{"formula": "18R-SnSe2", "xc": "r2SCAN+rVV10", "bulk modulus [GPa]": 32}
{"formula": "Cs2AsTe3", "sg": "P21/c", "xc": "r2SCAN+rVV10", "bulk modulus [GPa]": 15}
{"formula": "Y4N3", "sg": "R-3m", "xc": "r2SCAN+rVV10", "bulk modulus [GPa]": 117}
{"formula": "Cu5S4", "sg": "I-42m", "xc": "r2SCAN+rVV10", "bulk modulus [GPa]": 94}
{"formula": "InSb2Te4", "sg": "R-3m", "xc": "r2SCAN+rVV10", "bulk modulus [GPa]": 35}
{"formula": "Ca3MgSe4", "sg": "Pm-3m", "xc": "r2SCAN+rVV10", "bulk modulus [GPa]": 56}
{"formula": "HfTi2C", "sg": "Cmmm", "xc": "r²SCAN", "bulk modulus [GPa]": 140}
{"formula": "Al4B6O15", "sg": "R3", "xc": "r²SCAN", "bulk modulus [GPa]": 113}